[HSE] GaAgPdPt (space group P4mm), Sn replacing Ga, 1 in 8: DOS within ~0.4 eV of EF = 0.214 states/eV per atom
[v2-sregTM] Pd4La2Ge3As (space group P4mm): DOS within ~0.4 eV of EF = 0.507 states/eV per atom